Calculated properties

Within ωB97M-V without VV10//ωB97X-D3(BJ), gaseous YCl2(NHtBu) (name: (tert-butylamido)dichloroyttrium) (remark: not checked against measurements) is found to have an average static electronic dipole polarizability of 18.7 Å³. Within r²SCAN, a Ga atom (bonded to 5 O; to 4 O without the defect; 3.92 Å from the defect) at interstitial H (charge -1; as H on metal; nearest metals Zn at 1.6 Å, In at 1.9 Å, Zn at 2.5 Å, Ga at 3.5 Å and Ga at 3.5 Å) in InGaZnO4 in the amorphous phase (remark: such values missed their lab check; a learned potential made the glass; usually not the lowest form at this charge) is found to have a ⁷¹Ga quadrupole coupling constant (C_Q) of -23.6 MHz and a quadrupolar asymmetry of 0.25. Within RPBE-D3(0) on r²SCAN+rVV10 geometries, one P atom on free-standing monolayer 1H-MoS2 with two S vacancies, one in each face and as close as they can be (remark: r2SCAN+rVV10 missed the one such barrier measured; bonds of the sheet break open; only between two bound sites, not for getting free; leaving the opening costs more; partly strain, at r2SCAN+rVV10's lattice constant) is found to have an energy barrier for passing through the sheet from the landing site of 2.14 eV. Within r²SCAN, Sb on As's site at the Ga core of the perfect 60° dislocation in GaAs (space group F-43m) (Burgers vector 1/2⟨110⟩, line along ⟨110⟩, glide plane (111), core structure: glide set, with a 5/7 ring and a single period, one defect per 16.0 Å of line) (remark: this method missed its lab check in Si) is found to have a segregation energy to the dislocation with E_F at VBM + 0.16 eV, sign chosen so that positive means attraction of 0.56 eV and a segregation energy to the dislocation with E_F at VBM + 0.72 eV, sign chosen so that positive means attraction of 0.56 eV. the gas-phase ligand exchange TiF4 + Ga(CH3)3 → Ti(CH3)F3 + Ga(CH3)2F was studied in PBE0-D3(BJ) on a saddle from the learned potential OrbMol-v2 (remark: not checked against measurements; DFT didn't confirm this saddle), where its transition-state energy without ZPE or thermal corrections vs. the free reactants (singlet route, step 2 of 2) equals 4.1 kJ mol⁻¹. Within HSE, the Si_Hf–Sn_Hf center in monoclinic HfO2 (space group P2_1/c) (charge -1, spin 1/2, about C1 symmetry, nucleus: Si with 4 O at 1.65 to 1.72 Å, part of the defect, 3.92 Å from the atom with the most spin) (remark: this charge is never the stable one; the isotropic part lacks core polarization) is found to have a weakest principal silicon-29 hyperfine coupling of -20.4 MHz, a ²⁹Si principal hyperfine coupling constant (intermediate in magnitude) of -20.9 MHz and a silicon-29 hyperfine interaction along the principal axis of strongest coupling of -23.5 MHz. an O vacancy near the interface of SiO2 on Si0.5Ge0.5(001) strained to Si (4.2 Å from interface 1 in a-SiO2, coordinated by 2 Si) was studied in HSE (remark: one site in one model), where its spin-only total magnetic moment of the supercell, charge state 0 equals 0.00 μ_B and its d(Si–Si), shortest across the vacancy in the 0 charge state equals 2.42 Å. La-doped rocksalt ZnO with La on 12.5% of cation sites and charge-compensating cation vacancies on 6.25% (zero pressure, one Zn39La6O48 SQS) was studied in r²SCAN+rVV10 (remark: the same calculation in HSE06 missed its lab check), where its theoretical band gap E_g (counting any defect levels) equals 2.08 eV. The etch step (*O)SiF3 + HF(g) → *OH + SiF4(g) (HF breaking the last Si-O back bond; once the site has reacted with 3 HF) on bare (0001) surface of α-quartz SiO2, capped by siloxane (Si–O–Si) bridges (simulation cell of 1.44 nm²) was studied in r²SCAN+rVV10 (remark: this method missed its lab check on barriers), where its energy barrier from the adsorbed reactants to the transition state equals 0.95 eV, its saddle-point energy relative to the separated-reactant asymptote equals 0.64 eV, its E(TS) − E(adsorbed products) equals 1.17 eV and its effective barrier (largest energy rise from an earlier to a later state along the pathway, including desorption) equals 0.95 eV. Within ωB97M-V//ωB97X-D3(BJ), the gas-phase ion-pair formation e⁻ + Pt(OH)(Me-amd) → Pt(OH)⁻ + Me-amd⁺ (rearranged) + e⁻ (Me-amd: N,N'-dimethylacetamidinato) (remark: not checked against measurements) is found to have a thermochemical threshold at 0 K of 10.26 eV. The reaction La-O + CH3OH → La-OCH3 + H-O of one molecule with one La-O bond in amorphous La2Si2O7 (at one 2.64 Å bond picked as typical, with the attacked La bonded to 8 O, and the leaving O to 1 Si and 3 La at angles of 94°, 98° and 113° to the bond) was studied in transition-state theory on r²SCAN+rVV10 (remark: not checked against measurements; a learned potential made the glass; other bonds change too; may be several orders of magnitude too high; the search is unsure in glasses with a metal; no tunnelling or back reaction), where its common logarithm of the rate constant in s⁻¹ at T = 25 °C, given a molecule neighboring the bond equals -5.9 and its log₁₀ of the pseudo-first-order rate constant per bond in s⁻¹, in equilibrium with gas at 1 bar and 25 °C equals -29.1. An In atom (bonded to 6 O; 2.93 Å from the defect) at interstitial H (charge -1; as a hydroxyl; nearest metals In at 2.4 Å, Zn at 2.5 Å, In at 2.7 Å, In at 2.9 Å and In at 2.9 Å) in a-InZnO (In:Zn = 5:1) was studied in r²SCAN (remark: not checked against measurements; a learned potential made the glass; it may ionize in a larger cell; metals trap two of the electrons, and in HSE06 such forms are almost never as stable as charge +1; without the cell's charged background, about 0.2 eV higher per unit of positive charge; with the core hole its sign may differ), where its initial-state ΔBE(In 1s) vs. the In mean in the defect-free film equals -0.03 eV and its initial-state In 1s core-level binding energy shift relative to the same atom in the defect-free structure equals 0.11 eV.